DFT results

We ran DFT (PBEsol) on trigonal ordered ZnSe0.5S0.5 (P3m1, no. 156) and found that its total (electronic + ionic) dielectric constant is 9.5.